crystal; symmetry; case; functional; remark; result
Pt3Al; No. 127; r2SCAN-relaxed structure; HSE06 + Boltzmann transport with a constant relaxation time; "the same calculation in r2SCAN missed its lab check on Hall coefficients for a constant mean free path; the mean Hall coefficient's sign depends on the scattering that is assumed"; "ordinary Hall effect (OHE) coefficient in a weak a-axis magnetic field at 295 K (negative for electrons) 1.19 ×10⁻¹⁰ m³/C; low-field ordinary Hall coeff. (295 K, B ∥ c, n-type negative) 2.37 ×10⁻¹⁰ m³/C; ordinary RH at 295 K (low-field limit, directional average, negative if electron-like) 1.58 ×10⁻¹⁰ m³/C"
SrRu4Sb12; No. 204; r2SCAN-relaxed structure; PBEsol + Boltzmann transport with a constant mean free path; "the same calculation in r2SCAN missed its lab check; may not be converged"; low-field ordinary Hall constant at 295 K (positive if hole-like) 11.4 ×10⁻¹⁰ m³/C
C15b AuBe5; -; r2SCAN-relaxed structure; r²SCAN + Boltzmann transport with a constant mean free path; this method missed its lab check; low-field ordinary Hall constant at 295 K (positive if hole-like) -1.32 ×10⁻¹⁰ m³/C
Hf2CuSb3; No. 115; r2SCAN-relaxed structure; LAK + Boltzmann transport with a constant relaxation time; "the same calculation in r2SCAN missed its lab check on Hall coefficients for a constant mean free path; a component's sign depends on the scattering that is assumed; so anisotropic that a polycrystal's value can lie far from the mean"; "ordinary Hall effect (OHE) coefficient in a weak a-axis magnetic field at 295 K (negative for electrons) 2.26 ×10⁻¹⁰ m³/C; low-field ordinary Hall coeff. (295 K, B ∥ c, n-type negative) 1.75 ×10⁻¹⁰ m³/C; ordinary RH at 295 K (low-field limit, directional average, negative if electron-like) 2.09 ×10⁻¹⁰ m³/C"
Y5Pd2In4; No. 55; DFT-r2SCAN optimised structure, c0 < a0 < b0; LAK + Boltzmann transport with a constant mean free path; "the same calculation in r2SCAN missed its lab check; a component's sign depends on the scattering that is assumed; so anisotropic that a polycrystal's value can lie far from the mean"; "ordinary Hall effect (OHE) coefficient in a weak a-axis magnetic field at 295 K (negative for electrons) -4.13 ×10⁻¹⁰ m³/C; weak-field ordinary Hall coefficient at 295 K with the magnetic field along the b axis 0.348 ×10⁻¹⁰ m³/C; low-field ordinary Hall coeff. (295 K, B ∥ c, n-type negative) -4.82 ×10⁻¹⁰ m³/C; ordinary RH at 295 K (low-field limit, directional average, negative if electron-like) -2.87 ×10⁻¹⁰ m³/C"
Lu2Ir3Si5; No. 72; DFT-r2SCAN optimised structure, c0 < a0 < b0; HSE06 + Boltzmann transport with a constant relaxation time; the same calculation in r2SCAN missed its lab check on Hall coefficients for a constant mean free path; "ordinary Hall effect (OHE) coefficient in a weak a-axis magnetic field at 295 K (negative for electrons) 9.74 ×10⁻¹⁰ m³/C; weak-field ordinary Hall coefficient at 295 K with the magnetic field along the b axis -0.725 ×10⁻¹⁰ m³/C; low-field ordinary Hall coeff. (295 K, B ∥ c, n-type negative) 8.59 ×10⁻¹⁰ m³/C; ordinary RH at 295 K (low-field limit, directional average, negative if electron-like) 5.87 ×10⁻¹⁰ m³/C"
ScNiGa2; No. 63; structure optimized with r2SCAN, axes chosen so that b > c > a; r²SCAN + spin-orbit coupling + Boltzmann transport with a constant relaxation time; the same calculation in r2SCAN missed its lab check on Hall coefficients for a constant mean free path; "ordinary Hall effect (OHE) coefficient in a weak a-axis magnetic field at 295 K (negative for electrons) 0.437 ×10⁻¹⁰ m³/C; weak-field ordinary Hall coefficient at 295 K with the magnetic field along the b axis 4.94 ×10⁻¹⁰ m³/C; low-field ordinary Hall coeff. (295 K, B ∥ c, n-type negative) 3.45 ×10⁻¹⁰ m³/C; ordinary RH at 295 K (low-field limit, directional average, negative if electron-like) 2.94 ×10⁻¹⁰ m³/C"
Ta3Ru5B2; No. 127; r2SCAN-relaxed structure; r²SCAN + Boltzmann transport with a constant mean free path; "this method missed its lab check; so anisotropic that a polycrystal's value can lie far from the mean"; "ordinary Hall effect (OHE) coefficient in a weak a-axis magnetic field at 295 K (negative for electrons) -6.79 ×10⁻¹⁰ m³/C; low-field ordinary Hall coeff. (295 K, B ∥ c, n-type negative) 101 ×10⁻¹⁰ m³/C; ordinary RH at 295 K (low-field limit, directional average, negative if electron-like) 29.0 ×10⁻¹⁰ m³/C"
ZrIrSn; No. 190; r2SCAN-relaxed structure; PBEsol + Boltzmann transport with a constant mean free path; "the same calculation in r2SCAN missed its lab check; so anisotropic that a polycrystal's value can lie far from the mean"; "ordinary Hall effect (OHE) coefficient in a weak a-axis magnetic field at 295 K (negative for electrons) -9.62 ×10⁻¹⁰ m³/C; low-field ordinary Hall coeff. (295 K, B ∥ c, n-type negative) -13.6 ×10⁻¹⁰ m³/C; ordinary RH at 295 K (low-field limit, directional average, negative if electron-like) -10.9 ×10⁻¹⁰ m³/C"
LaIr2As2; P4/nmm; r2SCAN structure; r²SCAN + Boltzmann transport with a constant mean free path; this method missed its lab check; "ordinary Hall effect (OHE) coefficient in a weak a-axis magnetic field at 295 K (negative for electrons) 1.26 ×10⁻¹⁰ m³/C; low-field ordinary Hall coeff. (295 K, B ∥ c, n-type negative) 5.19 ×10⁻¹⁰ m³/C; ordinary RH at 295 K (low-field limit, directional average, negative if electron-like) 2.57 ×10⁻¹⁰ m³/C"
LiIr; No. 187; -; r²SCAN + Boltzmann transport with electron-phonon scattering; "this method missed its lab check on Hall coefficients for a constant mean free path; so anisotropic that a polycrystal's value can lie far from the mean; numerically unsure, as it hardly conducts in one direction"; "ordinary Hall effect (OHE) coefficient in a weak a-axis magnetic field at 295 K (negative for electrons) 0.585 ×10⁻¹⁰ m³/C; low-field ordinary Hall coeff. (295 K, B ∥ c, n-type negative) 2.22 ×10⁻¹⁰ m³/C; ordinary RH at 295 K (low-field limit, directional average, negative if electron-like) 1.13 ×10⁻¹⁰ m³/C"
Ca2Ni3Ge2; Pmma; r2SCAN structure, axes b < c < a; r²SCAN + spin-orbit coupling + Boltzmann transport with a constant relaxation time; "the same calculation in r2SCAN missed its lab check on Hall coefficients for a constant mean free path; so anisotropic that a polycrystal's value can lie far from the mean"; "ordinary Hall effect (OHE) coefficient in a weak a-axis magnetic field at 295 K (negative for electrons) -0.936 ×10⁻¹⁰ m³/C; weak-field ordinary Hall coefficient at 295 K with the magnetic field along the b axis 3.12 ×10⁻¹⁰ m³/C; low-field ordinary Hall coeff. (295 K, B ∥ c, n-type negative) 4.04 ×10⁻¹⁰ m³/C; ordinary RH at 295 K (low-field limit, directional average, negative if electron-like) 2.08 ×10⁻¹⁰ m³/C"